{"formula": "clean InN(0001)-(2×2) surface with In adatoms", "case": "reaction SiH2Cl2(g) → SiH2Cl* + Cl* (dissociative adsorption; SiH2Cl goes to the In adatom and Cl to the In rest atom) at an adatom and the nearest rest atom (bare In and bare In), 1.30 nm² surface cell", "xc": "r²SCAN+rVV10", "remark": "not checked against measurements; its electronic state is in doubt; the path was followed in a higher electronic state", "energy change on going from the separated reactants to the product [eV]": -1.84}